compound  space group  functional  result
C6H6N2O4S  P21  r2SCAN+rVV10  bulk modulus 16 GPa
Rh2LaCa  P4/mmm  DFT-r2SCAN  principal EFG component Vzz at the Ca site -2.77 ×10²¹ V/m²; Ca quadrupolar asymmetry parameter ηQ 0.00; Ca quadrupolar coupling magnitude 2.73 MHz; highest Ca NQR frequency 0.585 MHz; principal EFG component Vzz at the La site 0.98 ×10²¹ V/m²; La quadrupolar asymmetry parameter ηQ 0.00
Nb5Si2Sb  I4/mcm  DFT-r2SCAN  D(EF) 0.49 per eV per atom
PtTl2BrCl3  Amm2  r2SCAN+rVV10  me* (DOS) 0.84 mₑ; conduction band effective density of states Nc at 300 K 1.9e+19 cm^-3; spacing of the two lowest CBs 2.13 eV; hole effective mass 0.62 mₑ; density-of-states mass md* for holes 0.60 mₑ; effective DOS Nv (T = 300 K) 1.2e+19 cm^-3